r2SCAN+rVV10//rev-vdW-DF2 predicts that the reaction Ti(N(CH3)2)2Cl2* + Si* → Ti(N(CH3)2)2Cl* + SiCl* on Si/Ti-terminated C54-TiSi2(131) (axes a < b < c) (remark: the same calculation in rev-vdW-DF2 missed its lab check; the saddle has no imaginary mode on a rigid slab; the barrier may be too low, as DFT didn't follow the whole path) has a ΔE‡ from the separately adsorbed reactants of 1.44 eV.
rev-vdW-DF2 gives the reaction Zr(CH₃)F₃(a) + H(a) → ZrF₃(a) + CH₄(a) on Al-terminated (110) D0₂₃-ZrAl₃ (remark: this method missed its lab check; the saddle is only one stage's, and another may be higher; DFT didn't follow the whole path) a ΔE‡ from the separately adsorbed reactants of 0.91 eV.
optB88-vdW//rev-vdW-DF2 predicts that Ni(tmeda)Cl₂* + AlI₃* -> Ni(tmeda)Cl* + AlClI₃* on the Al-terminated (101̄1) surface of Ni₂Al₃ (tmeda: tetramethylethylenediamine) (remark: the same calculation in rev-vdW-DF2 missed its lab check; further bonds break past the saddle) has a ΔE‡ from the separately adsorbed reactants of 0.28 eV.
r2SCAN+rVV10//rev-vdW-DF2 gives the reaction Ir(EtCp)(chd)* + O* → Ir(EtCp)* + cyclo[CH(O)CHCH2CH2CHCH]* on Ir(111) precovered with 7.4 O per nm² (1.61 nm² cell, chd: 1,3-cyclohexadiene) (remark: the same calculation in rev-vdW-DF2 missed its lab check on clean surfaces' barriers; includes a transfer of charge that depends on the cell, and is probably overstated; an adsorbed state may be short-lived; DFT didn't follow the whole path) a ΔE‡ from the separately adsorbed reactants of 1.24 eV.
optB88-vdW//rev-vdW-DF2 predicts that the reaction Rh(EtCp)(chd)* + H* → Rh(chd)* + EtCpH* on Rh(211) (EtCpH: 1-ethylcyclopentadiene, chd: 1,3-cyclohexadiene) (remark: the same calculation in rev-vdW-DF2 missed its lab check; an adsorbate's ring lies on the surface, and has nearly left its metal; the path may rise further; only an estimate, as no saddle converged) has a ΔE‡ from the separately adsorbed reactants of 2.80 eV.
optB88-vdW//rev-vdW-DF2 gives the surface reaction MoI₄* + Si* ⟶ MoI₃* + SiI* over Si-terminated Mo₃Si(110) with 17.7 nm⁻² of preadsorbed Si (1.35 nm² cell) (remark: the same calculation in rev-vdW-DF2 missed its lab check on clean surfaces' barriers; the surface itself rearranges; the search may have missed a lower arrangement of the layer; the path may rise further; only an estimate, as no saddle converged) a ΔE‡ from the separately adsorbed reactants of 0.68 eV and a reverse reaction barrier with respect to separately adsorbed products of 1.91 eV.
r2SCAN+rVV10//rev-vdW-DF2 gives the reaction Ru(acac)2(CO)2* + O* → Ru(acac)2(CO)* + CO2* on Ru(10-11) (acac: acetylacetonate) (remark: the same calculation in rev-vdW-DF2 missed its lab check; the barrier may be far too high, as the path may not begin at the reactant's lowest pose; only an estimate, as no saddle converged) a ΔE‡ from the separately adsorbed reactants of 1.99 eV.
RPBE//rev-vdW-DF2 predicts that the reaction TiCp2* + H* → Ti(Cp)* + CpH* on Si/Ti-terminated Ti5Si3(0001) (remark: the program warned about an electronic state; the saddle is only one stage's, and another may be higher; a much lower path may exist; DFT didn't follow the whole path) has a ΔE‡ from the separately adsorbed reactants of 1.88 eV.
RPBE//rev-vdW-DF2 gives the reaction ZrI* + H* → Zr* + HI* on Si-terminated ZrSi2(021) (axes c < a < b) (remark: the path's real top is probably higher; probably too high; only an estimate, as no saddle converged; the top lies below the separated reactants or products) a ΔE‡ from the separately adsorbed reactants of 2.45 eV.
rev-vdW-DF2 predicts that the surface step MoO₂Br₂* + Al* → MoO₂Br* + AlBr* on an Mo(321) slab carrying 5.4 preadsorbed Al atoms per nm² (1.11 nm² cell) (remark: this method missed its lab check on clean surfaces' barriers; it may split as it lands) has a ΔE‡ from the separately adsorbed reactants of 0.32 eV.
optB88-vdW//rev-vdW-DF2 gives the MoF₆* + H* → MoF₅* + HF* reaction on the tetragonal polymorph of MoSi₂, (110) surface, Mo/Si-terminated (remark: the same calculation in rev-vdW-DF2 missed its lab check; the saddle is only one stage's, and another may be higher; a lower path, on which other bonds change too, may exist; DFT didn't follow the whole path; the saddle is mainly another motion than the bond's breaking) a ΔE‡ from the separately adsorbed reactants of 1.43 eV.
r2SCAN+rVV10//rev-vdW-DF2 gives the surface reaction Ta(NH)I₃(ads) + H(ads) → Ta(NH)I₂(ads) + HI(ads) on N-terminated ε-TaN(101̄1) (remark: the same calculation in rev-vdW-DF2 missed its lab check; a pose with a barely broken bond is lower; the barrier may be far too high, as the path may not begin at the reactant's lowest pose) a ΔE‡ from the separately adsorbed reactants of 2.56 eV.
rev-vdW-DF2 predicts that the surface step AlH(CH₃)₂* + NiCl₂* → AlH(CH₃)₂Cl* + NiCl* on the aluminum-terminated (100) face of NiAl (remark: this method missed its lab check) has a ΔE‡ from the separately adsorbed reactants of 0.33 eV.
RPBE//rev-vdW-DF2 gives RuO₃(OH)* + H* -> RuO₃* + H₂O* on Al/Ru-terminated RuAl (110) (remark: the saddle is only one stage's, and another may be higher; DFT didn't follow the whole path) a ΔE‡ from the separately adsorbed reactants of 1.30 eV.
RPBE//rev-vdW-DF2 gives the reaction Ni(CH2CHCH2)(Cp)* + H* → Ni(Cp)* + CH3CHCH2* on Ni/Si-terminated NiSi(111) precovered with 2.6 H per nm² (1.16 nm² cell) (remark: the layer rearranges into a higher form than its reference, and a lower one may exist; the path may rise further; only an estimate, as no saddle converged) a ΔE‡ from the separately adsorbed reactants of 0.61 eV.
rev-vdW-DF2 predicts that HfBr₂* + H* -> HfBr* + HBr* on Hf/N-terminated HfN (100) (remark: this method missed its lab check; a lower path, on which other bonds change too, may exist; freeing the products takes more than this barrier; a reactant or product has no intact minimum) has a ΔE‡ from the separately adsorbed reactants of 3.41 eV.
RPBE//rev-vdW-DF2 predicts that Al(CH₃CH(CH₂)CH₃)2* + TiI₄* → Al(CH₃CH(CH₂)CH₃)2I* + TiI₃* on the Al-terminated Al₃Ti(110) surface has a ΔE‡ from the separately adsorbed reactants of 0.87 eV.
r2SCAN+rVV10//rev-vdW-DF2 gives Co(tmeda)Cl₂* + SiI₃* -> Co(tmeda)Cl* + SiClI₃* on the Si-terminated (111) surface of CoSi₂ (tmeda: tetramethylethylenediamine) (remark: the same calculation in rev-vdW-DF2 missed its lab check; close to its periodic image, so may depend on the cell's size; the path may rise further; the barrier may be far too high, as the path may not begin at the reactant's lowest pose; only an estimate, as no saddle converged) a ΔE‡ from the separately adsorbed reactants of 1.99 eV.